DFT results

When La2ZnIn (#25) is calculated with SOGGA, the volume is 26.1 Å³ per atom.
When Ta3W5 (P4/mmm) is calculated with LDA (remark: doubtful: it includes the strain energy of another functional's geometry), the formation energy is -0.10 eV per atom.